First-principles data

Within DFT (r2SCAN), neutral antisite Li on the Rh sublattice in Li2CuRhO4 (space group #10) (32-atom host supercell) is found to have a net spin moment of the cell of 4 μB and a largest spin moment on one atom of 0.747 μB.

A Ga-on-Ge substitution in Na2GeS3 (space group #14) (with 12.5% gallium) was studied in r2SCAN+rVV10, where its net spin moment of the cell equals 1 μB and its largest spin moment on one atom equals 0.360 μB.

A Re-on-Al substitution (4-fold site) in θ-Al2O3 (space group #12) (1 out of 12) was studied in OFR2, where its net spin moment of the cell equals 2 μB and its largest spin moment on one atom equals 1.676 μB.

A Zr-on-Bi substitution in Bi4Si3O12 (space group #220) (1 out of 8) was studied in optPBE-vdW, where its net spin moment of the cell equals 0.997 μB and its largest spin moment on one atom equals 0.505 μB.

A Sb-on-Te substitution in Rb2TeCl2Br4 (space group #87) (1 out of 4) was studied in rMS-RPBEl, where its net spin moment of the cell equals 1 μB and its largest spin moment on one atom equals 0.185 μB.

Within DFT-PBEsol, Si substituting for B in Ca2BN2F (space group Pnma) (1 in 8) is found to have a net spin moment of the cell of 1 μB and a largest spin moment on one atom of 0.139 μB.

Within r2SCAN+D3(BJ), a neutral Cd vacancy in MgCdZn2O4 (space group P-42m) (32-atom cell) is found to have a net spin moment of the cell of 2 μB and a largest spin moment on one atom of 0.328 μB.

Neutral antisite Fe on the Ca sublattice in double perovskite Ca2FeSbO6 (40-atom host supercell) was studied in DFT-PBEsol (remark: not the ground state), where its net spin moment of the cell equals 24 μB and its largest spin moment on one atom equals 3.837 μB.

A neutral interstitial C atom in Ba3Rh2BiO9 (space group #164) (30-atom host supercell) was studied in rSCAN, where its net spin moment of the cell equals 2 μB and its largest spin moment on one atom equals 0.670 μB.

A Lu-on-Sn substitution in cassiterite (SnO2) (1 out of 8) was studied in DFT-PBEsol (remark: doubtful: the moment doesn't fit the electron count, so bands are partly filled on this k-mesh), where its net spin moment of the cell equals 0.505 μB and its largest spin moment on one atom equals 0.078 μB.

A neutral As interstitial in ordered In0.125Ga0.875P0.875As0.125 (space group #8) (32-atom host supercell) was studied in BEEF-vdW, where its net spin moment of the cell equals 0.998 μB and its largest spin moment on one atom equals 0.133 μB.

Within DFT (r2SCAN), Sn substituting for Sb in Fr3K2AgSb2 (space group R-3m) (1 in 8) is found to have a net spin moment of the cell of 1 μB and a largest spin moment on one atom of 0.253 μB.

A Bi-on-Se substitution (site 3 of 7) in Cd5Zn2Se7 (space group #160) (1 out of 21) was studied in DFT (LDA), where its net spin moment of the cell equals 0.923 μB and its largest spin moment on one atom equals 0.451 μB.

A Pt-on-Ir substitution in Cs3IrO4 (space group #139) (1 out of 4) was studied in optB88-vdW, where its net spin moment of the cell equals 8.942 μB and its largest spin moment on one atom equals 1.014 μB.

Within DFT (r2SCAN), a Pb-on-Ag substitution (site 2 of 2) in Ba2Ag2Se3 (space group #2) (1 out of 8) is found to have a net spin moment of the cell of 1 μB and a largest spin moment on one atom of 0.231 μB.

Neutral antisite Mn on the Pt sublattice (next to 1 Mn and 11 Pt) in MnPt8 (space group #139) (27-atom host supercell) was studied in BEEF-vdW (remark: doubtful), where its net spin moment of the cell equals 17.57 μB.

Within GAM, Sn substituting for P (site 1 of 2) in ZnP2 (space group Pna21) (1 in 16) (remark: doubtful) is found to have a net spin moment of the cell of 0.107 μB and a largest spin moment on one atom of 0.026 μB.

A Sb-on-Po substitution (site 1 of 3) in Tl2Po (space group #143) (with 11.1% antimony) was studied in DFT (LDA) (remark: doubtful), where its net spin moment of the cell equals 0.000 μB and its largest spin moment on one atom equals 0.000 μB.

Within r2SCAN+rVV10, an Al-on-Fe substitution (15-fold site) in Fe5Si3 (space group #193) (1 out of 20) (remark: doubtful) is found to have a net spin moment of the cell of 33.09 μB.

A neutral V-on-Te antisite in Cu3VSe2Te2 (space group Cmm2) (32-atom cell) was studied in DFT (r2SCAN), where its net spin moment of the cell equals 5 μB and its largest spin moment on one atom equals 3.078 μB.

A P-on-S substitution (site 1 of 3) in Ag2BiAlS4 (space group #31) (with 6.25% phosphorus) was studied in DFT (r2SCAN), where its net spin moment of the cell equals 1 μB and its largest spin moment on one atom equals 0.230 μB.

Within r2SCAN+D4, a Se-on-I substitution (site 2 of 2) in Cs4AgI3 (space group #65) (1 out of 12) is found to have a net spin moment of the cell of 1 μB and a largest spin moment on one atom of 0.407 μB.

A neutral Ga vacancy in In3GaSe4 (space group R3m) (32-atom cell) was studied in r2SCAN+D3(BJ) (remark: doubtful), where its net spin moment of the cell equals 1 μB.

A neutral Cu interstitial in FeTeO3F (space group P21/c) (48-atom cell) was studied in DFT (r2SCAN) (remark: not the ground state), where its net spin moment of the cell equals 39 μB and its largest spin moment on one atom equals 4.047 μB.

Within Hartree-Fock, an Au-on-In substitution in delafossite CuInO2 (space group #166) (1 out of 7) is found to have a net spin moment of the cell of 2 μB and a largest spin moment on one atom of 1.142 μB.

Within r2SCAN+D3(BJ), a Pt-on-Ge substitution in orthorhombic CuGeO3 (space group #51) (1 out of 8) (remark: not the ground state; doubtful) is found to have a net spin moment of the cell of 8 μB.

Within LMBJ, a Rh-on-Si substitution in chalcopyrite ZnSiP2 (with 12.5% rhodium) is found to have a net spin moment of the cell of 1 μB and a largest spin moment on one atom of 0.365 μB.

Within DFT-PBEsol, As substituting for Zn in ZnMoO4 (space group P2/c) (1 in 4) is found to have a net spin moment of the cell of 1 μB.

Li substituting for Pb in PbCdZn2Se4 (space group I-4) (1 in 4) was studied in DFT-PBEsol (remark: doubtful), where its net spin moment of the cell equals 0.109 μB and its largest spin moment on one atom equals 0.038 μB.

Within DFT (r2SCAN), a neutral missing S atom (site 2 of 4) in TlCr5S8 (space group #12) (28-atom host supercell) (remark: not the ground state) is found to have a net spin moment of the cell of 32 μB and a largest spin moment on one atom of 3.316 μB.

Within DFT-PBEsol, Te substituting for I (site 2 of 2) in K2NaYI6 (space group R3) (1 in 18) is found to have a net spin moment of the cell of 1 μB and a largest spin moment on one atom of 0.522 μB.

A neutral missing Ca atom in Cs2CaSe2 (space group #15) (30-atom host supercell) was studied in N12 (remark: doubtful: the moment doesn't fit the electron count, so bands are partly filled on this k-mesh), where its net spin moment of the cell equals 1.505 μB and its largest spin moment on one atom equals 0.177 μB.